Simulation summary

crystal; symmetry; case; method; remark; Hf-177 isotropic HFCC [MHz]; axial part (A∥ − A_iso)/2 of the ¹⁷⁷Hf hyperfine tensor [MHz]
o-HfO2; #29; C_O–V_O center, charge +1, spin 1/2, on the O site with 4 Hf at a mean 2.18 Å and the O site with 4 Hf at a mean 2.18 Å, about C1 symmetry, nucleus: Hf with 6 O at 2.06 to 2.25 Å and 1 C at 2.32 Å, 2.32 Å from the atom with the most spin; HSE06; "this charge is never the stable one; the electron may be partly the host's own; the isotropic part lacks core polarization"; 64.8; 6.47